First-principles data

Q: What does HSE06 give for Y5NiSe4 in I4/m?
A: The density of electronic states g(E) within roughly 0.2 eV on either side of the Fermi level is 0.538 states/eV per atom.